- Ni diffusion in bulk hcp Ru: RPBE (remark: the same calculation in r2SCAN missed its lab check) migration barrier of the pair of substitutional Ni and a vacancy on Ru sites 1.96 eV